Simulation summary

Q: What does PET-OMat-S (machine-learned potential) give for CaScAg2Pb2 (space group P-3m1)?
A: The Hill-averaged shear modulus GH is 19.95 GPa, the aggregate Young's modulus Y (VRH) is 52.36 GPa, the elastic stiffness constant C11 is 100.9 GPa, the elastic stiffness constant C12 is 43.45 GPa, the elastic stiffness constant C13 is 28.81 GPa and the elastic stiffness constant C33 is 49.07 GPa.

Q: What does HSEsol give for Cu2CrGaO4 (space group C2/m, monoclinic)?
A: The magnetization M is 0.00 Bohr magnetons per atom.

Q: What does PBEsol give for Rb2NaLiS2 (space group P-4m2, tetragonal) (fixed K2NaLiS2 cell)?
A: The ⟨dNN⟩ is 2.834 Å and the ⟨dNN⟩ (Rb site, 9-fold coordination) is 3.312 Å.

Task: estimate the PBEsol result for TiTaMoRh (space group F-43m, cubic) (remark: doubtful: two programs disagree under PBEsol).
Answer: room-temperature resistivity 13.1 μΩ cm